Computed values

r2SCAN run on Li3Na4Se (space group P4/nmm, tetragonal) finished: mean atomic volume = 29.3 Å³ per atom
r2SCAN run on α-NaSbS2 finished: net magnetization = 0.00 Bohr magnetons per atom
SCAN run on monoclinic Ti2La2O7 finished: density ρ = 5.79 g cm⁻³; vs expt.: density 5.78 g/cm³ (monoclinic layered perovskite, theoretical density from unit cell)
r2SCAN run on InN (space group Pnma, orthorhombic) finished: density ρ = 6.41 g cm⁻³, formation energy ΔEcp relative to the most competing phases = 122 meV atom⁻¹, E_coh per atom = 3.56 eV per atom, density of states at the Fermi energy = 0.00 per eV per atom; vs expt.: InN (P63mc): density 6.81 g/cm³ (298 K); InN (wurtzite, P63mc): cohesive energy 175 kcal/mol
PBEsol run on Mo3Zr3GeC5 (space group R3m, rhombohedral) finished: formation enthalpy = -0.56 eV per atom
r²SCAN+rVV10 run on Ga5TlTe8 (space group P2, monoclinic) finished: density ρ = 5.69 g cm⁻³, E_coh per atom = 3.02 eV per atom
r2SCAN run on Ti4La2O11 (space group P63/m, hexagonal) finished: formation enthalpy = -3.46 eV per atom
r2SCAN run on B2P2O7F2 (space group C2, monoclinic) finished: static dielectric constant = 4.2
r2SCAN run on Ni4Co (space group I4/m, tetragonal) finished: density ρ = 9.25 g cm⁻³, formation energy ΔEcp relative to the most competing phases = 18 meV atom⁻¹, E_coh per atom = 4.66 eV per atom, density of states at the Fermi energy = 1.21 per eV per atom
r2SCAN run on Mo3Gd2Ba6O18 (space group R-3, rhombohedral) finished: calculated band gap Eg = 2.29 eV
HSE06 run on Zn3SeS2 (space group Imm2, orthorhombic) finished: calculated smallest direct band-gap energy Eg,dir = 2.92 eV, bandgap calculated with spin–orbit coupling (SOC) = 2.87 eV
r²SCAN+U run on PtFeO3 (space group R-3, rhombohedral) finished: formation enthalpy = -1.02 eV per atom
r²SCAN+U run on Mo2Y5O12 (space group C2, monoclinic) finished: calculated band gap Eg = 1.25 eV
r²SCANh run on Ba3Ge4As6 (space group C2/m, monoclinic) finished: formation enthalpy = -0.66 eV per atom
r²SCAN+rVV10 run on Dy9H11S8 (space group R-3m, rhombohedral) finished: modulus of elasticity in shear = 70 GPa, Young's modulus of elasticity = 169 GPa
the Boltzmann equation for a metal (r²SCAN, scaled by Ziman's formula, with PBEsol's spin-orbit correction) run on Mo2VTa (space group Fm-3m, cubic), spin-orbit: if heavy finished: phonon-limited resistivity at 77 K from the Ziman formula (r2SCAN, including any spin-orbit correction) = 0.73 μΩ-cm
r2SCAN run on BOF (space group Pnma, orthorhombic), element: O, hole: whole finished: first peak position above the first inflection point = 0.4 eV
r2SCAN run on Y5SrP2S4 (space group P-3m1, trigonal) finished: bulk modulus = 86 GPa
r2SCAN run on Cr3Te4 (space group C2/m) finished: net magnetization = 1.43 Bohr magnetons per atom; vs expt.: saturation moment per atom 0.986 μB (monoclinic)
r²SCAN, harmonic run on Zr2Sc6N7 (space group Fm-3m, cubic), element: Zr finished: r2SCAN frequency of the lowest optical mode at Γ (negative values denote imaginary frequencies) = 176 cm-1, max. phonon frequency at q = 0 (r2SCAN, without NAC) = 634 cm-1, lowest r2SCAN phonon frequency at zone-boundary points q = G/2 (negative if imaginary) = 137 cm-1, max. imag. phonon freq. (r2SCAN, listed as negative, 0 if none) = 0 cm-1, r²SCAN maximum phonon frequency ω_max = 634 cm-1, ⟨ωph⟩ (r2SCAN) = 359 cm-1
r2SCAN run on MoNdN3 (space group Pna21, orthorhombic) finished: density ρ = 7.31 g cm⁻³, formation energy ΔEcp relative to the most competing phases = 16 meV atom⁻¹
r²SCAN+rVV10 run on InCsTe2 (space group I4/mcm, tetragonal) finished: density ρ = 5.38 g cm⁻³, formation energy ΔEcp relative to the most competing phases = -71 meV atom⁻¹, E_coh per atom = 3.03 eV per atom
r2SCAN run on YMg4Zr3 (space group Im-3m) (remark: the magnetic order is undecided) finished: net magnetization = 0.01 Bohr magnetons per atom
HSE06 run on MgLiBr3 (space group R-3, rhombohedral) finished: wavenumber of the most intense Raman band calculated with HSE06 = 130 cm-1, Raman scattering efficiency of the strongest peak above 50 cm⁻¹ (HSE06) = 54.6 10⁻⁹ per cm and steradian, total Raman scattering efficiency above 50 cm⁻¹ (HSE06, LO modes excluded) = 98.2 10⁻⁹ per cm and steradian, integrated intensity of the strongest Raman mode normalized to the total spectral area, calculated with HSE06 = 56 %, ω_max(Γ) in HSE06 without LO-TO splitting = 297 cm-1